First-principles data

Q: What does r2SCAN give for S substituting for Ge in plane 3 at the interface of amorphous Ti0.62(Si,Ge)0.38 on Si0.5Ge0.5 (site 3, with 1 Ti, 1 Ge and 2 Si neighbors, sample 3)?
A: The volume added by the dopant is -2.65 Å³, the energy left once the dopant is taken out is 0.00026 eV and the volume change left once the dopant is taken out, in size is 0.16 Å³.

Q: What does r2SCAN give for B for Si in plane 3 (site 1, with 4 Si as neighbours) at a contact of amorphous Ti0.50Si0.50 on Si, sample 11?
A: The volume added by the dopant is -11.9 Å³, the energy left once the dopant is taken out is 0.00088 eV and the volume change left once the dopant is taken out, in size is 0.19 Å³.

Q: What does r2SCAN give for the Sn_Ge substitutional defect with 2 Ti, 3 Ge and 1 Si neighbours in the a-Ti0.33(Si,Ge)0.67 contact layer on Si0.5Ge0.5 (site 4 of sample 4)?
A: The volume added by the dopant is 4.45 Å³, the energy left once the dopant is taken out is 0.0012 eV and the volume change left once the dopant is taken out, in size is 0.074 Å³.

Q: What does r2SCAN give for the selenium dopant replacing silicon at film site 13, next to 6 Ti and 1 Si atoms, in sample 8 of an amorphous Ti0.50Si0.50 contact to silicon?
A: The volume added by the dopant is 3.34 Å³, the energy left once the dopant is taken out is 0.00036 eV and the volume change left once the dopant is taken out, in size is 0.029 Å³.

Task: estimate the r2SCAN result for the C-for-Si substitution in layer 4 of a-Ti0.62(Si,Ge)0.38/Si0.5Ge0.5 interface sample 1 (site 2, NN: 2 Ge + 2 Si).
Answer: volume added by the dopant -14.6 Å³, energy left once the dopant is taken out 0.00051 eV and volume change left once the dopant is taken out, in size 0.086 Å³

Q: What does r2SCAN give for the Ga-for-Si substitution in layer 4 of a-Ti0.33(Si,Ge)0.67/Si0.5Ge0.5 interface sample 2 (site 1, NN: 1 Ge + 3 Si)?
A: The volume added by the dopant is 0.474 Å³, the energy left once the dopant is taken out is -0.00049 eV and the volume change left once the dopant is taken out, in size is 0.023 Å³.

Task: estimate the r2SCAN result for the As_Si defect with 3 Ti and 3 Si in its coordination shell at site 4 in plane 1 of the Si/a-Ti0.50Si0.50 junction (wide sample 1).
Answer: volume added by the dopant 4.11 Å³, energy left once the dopant is taken out -0.00030 eV and volume change left once the dopant is taken out, in size 0.12 Å³

Task: estimate the r2SCAN result for Sb substituting for Ge in the amorphous Ti0.50(Si,Ge)0.50 contact film on Si0.5Ge0.5 (site 20 with 7 Ti, 1 Ge and 1 Si neighbors, wide sample 6).
Answer: volume added by the dopant 5.63 Å³, energy left once the dopant is taken out 0.0017 eV and volume change left once the dopant is taken out, in size 0.0039 Å³

Q: What does r2SCAN give for substitutional Sb on Si site 4 (1 Ti and 4 Si neighbors) in layer 2 of the a-Ti0.62Si0.38/Si interface (sample 2)?
A: The volume added by the dopant is 9.46 Å³, the energy left once the dopant is taken out is 0.00077 eV and the volume change left once the dopant is taken out, in size is 0.19 Å³.

Task: estimate the r2SCAN result for Sb for Si in plane 5 (site 3, with 4 Si as neighbours) at a contact of amorphous Ni0.50Si0.50 on Si, sample 4.
Answer: volume added by the dopant 8.18 Å³, energy left once the dopant is taken out 0.00028 eV and volume change left once the dopant is taken out, in size 0.033 Å³

Q: What does r2SCAN give for the Al-on-Ge defect in atomic layer 5 (site 3, next to 1 Ge and 3 Si atoms) of the Si0.5Ge0.5/amorphous Ti0.33(Si,Ge)0.67 junction, sample 4?
A: The volume added by the dopant is 1.51 Å³, the energy left once the dopant is taken out is 0.00053 eV and the volume change left once the dopant is taken out, in size is 0.17 Å³.

Task: estimate the r2SCAN result for the As-doped a-Ti0.62(Si,Ge)0.38/Si0.5Ge0.5 interface (sample 3, dopant on Si site 1 in layer 1, coordination 3 Ti + 2 Ge + 1 Si).
Answer: volume added by the dopant 2.03 Å³, energy left once the dopant is taken out 0.0019 eV and volume change left once the dopant is taken out, in size 0.16 Å³

Task: estimate the r2SCAN result for B_i in the film of the a-Pt0.50Si0.50/Si contact stack (site 1, coordination shell of 2 Pt, sample #3).
Answer: volume added by the dopant 5.87 Å³, energy left once the dopant is taken out 0.39 eV and volume change left once the dopant is taken out, in size 6.4 Å³

Task: estimate the r2SCAN result for substitutional Ga on Si site 3 of plane 2, with 4 Si nearest neighbors, in sample 4 of an amorphous Ni0.50Si0.50 contact to Si.
Answer: volume added by the dopant -0.276 Å³, energy left once the dopant is taken out 0.0021 eV and volume change left once the dopant is taken out, in size 0.18 Å³

Task: estimate the r2SCAN result for substitutional As on Si site 4 of plane 2, with 4 Si nearest neighbors, in sample 2 of an amorphous Mo0.33Si0.67 contact to Si.
Answer: volume added by the dopant 5.36 Å³, energy left once the dopant is taken out -0.019 eV and volume change left once the dopant is taken out, in size 2.3 Å³

Q: What does r2SCAN give for Se substituted for Ge in an amorphous Ti0.50(Si,Ge)0.50 contact layer on Si0.5Ge0.5 (wide sample 7, site 12, 4 Ti and 2 Ge neighbors)?
A: The volume added by the dopant is 2.06 Å³, the energy left once the dopant is taken out is -1e-05 eV and the volume change left once the dopant is taken out, in size is 0.015 Å³.